DFT results

When hexagonal Mg2IrGe (P63/mmc) is calculated with r2SCAN, the G is 64.8 GPa, the modulus of elasticity is 163 GPa, the Poisson's ratio ν is 0.26, the density is 7.54 g/cm³, the bulk modulus B is 105 GPa and the universal anisotropy factor AU is 0.27. We ran r2SCAN on tetragonal CaYCu4Si4 (P4/mmm) and found that its G is 71.1 GPa, its modulus of elasticity is 176 GPa, its Poisson's ratio ν is 0.24, its density is 5.21 g/cm³, its bulk modulus B is 113 GPa and its universal anisotropy factor AU is 0.13. When tetragonal Ca2Sc2Sb2P (I4/mmm) is calculated with r²SCAN+rVV10, the G is 33.9 GPa, the modulus of elasticity is 84.9 GPa, the Poisson's ratio ν is 0.25, the density is 3.90 g/cm³, the bulk modulus B is 57.4 GPa and the universal anisotropy factor AU is 1.4. We ran r²SCAN+rVV10 on triclinic C8H6EuNO8 (P-1) and found that its G is 10.3 GPa, its modulus of elasticity is 26.9 GPa, its Poisson's ratio ν is 0.30, its density is 2.58 g/cm³, its bulk modulus B is 11.0 GPa and its universal anisotropy factor AU is 9.8.